Calculated properties

crystal  space group  case  method  remark  result
BaO6Pd2Ra3  C2  -  GAM  -  formation energy from the elements -1.56 eV per atom
As2PSr3  P-62m  -  PET-OMAD-S (machine-learned potential)  -  isotropic shear modulus μ (Hill approximation) 24.63 GPa; VRH-averaged elastic modulus E 61.95 GPa; elastic constant C11 71.82 GPa; elastic constant C12 30.40 GPa; elastic constant C13 26.82 GPa; elastic constant C33 71.70 GPa
As2AuCs4Cu  C2/m  -  AK13  -  theoretical minimum direct energy gap 1.903 eV
CdMgO3Zn  P3m1  under uniaxial strain of -0.75% in the [1-100] direction  HSE06 hybrid DFT  -  theoretical minimum direct energy gap 1.990 eV
STe3Tl2Y2  Cm  -  GGA-PBEsol  -  volume per atom 30.9 Å^3/atom
HfNbO4  I-4m2  at 4 GPa  HSE03  -  density of electronic states g(E) within roughly 0.2 eV on either side of the Fermi level 0.576 states/eV per atom
HfK2O6Te  Fm-3m  -  SevenNet-l3i5 (machine-learned potential)  -  polycrystalline longitudinal sound velocity 6.978 km/s; shear sound speed (polycrystalline) 4.174 km/s; θD^el 582.1 K
GeSn3V4  P-43m  -  r2SCAN meta-GGA  not the ground state; doubtful: the result may have an error that comes from the set-up or the analysis; without LO-TO splitting  highest-frequency Γ mode without LO–TO splitting 268 cm⁻¹
HfZrSnTe6  P3m1  -  r²SCAN+rVV10  -  formation energy from the elements -0.72 eV per atom
TiNb3  P4/nmm  -  PET-MAD-S 1.6 (machine-learned potential)  -  incompressibility 112 GPa
GeO5Y2  Cmc21  (001)-plane biaxial strain: -1%  r2SCAN meta-GGA  without LO-TO splitting  highest-frequency Γ mode without LO–TO splitting 853 cm⁻¹
Pd3Cu  P63/mmc  -  r2SCAN meta-GGA  -  density 11.23 g/cc; average nearest-neighbor distance 2.680 Å; unit cell dimension a 5.399 Å; lattice parameter c 4.486 Å; mean bond length between the Pd site and its 12 nearest neighbours 2.717 Å
Ag2Cu3Pt  P-3m1  lattice parameters set to NiCu3Ag2 values  MACE-MPA-0 (machine-learned potential)  -  lowest zone-centre optic mode frequency (negative when imaginary) 45.20 cm⁻¹
Al2BrCuSe3  Cm  lattice parameters set to CuAl2Se3I values  DFT-LDA  -  theoretical VBM–CBM gap 1.03 eV
NO3Sr2Ta  Cmcm  (010)-plane biaxial strain: -3.6%  r²SCAN+rVV10  -  volume per atom 14.0 Å^3/atom
4H-ZnS  P63mc  +1.6% uniaxial strain along [0001], other dimensions held  Stillinger-Weber (force field)  -  strain energy Es 1.611 meV atom⁻¹; stress along the uniaxial loading direction (positive for tension) 1.591 GPa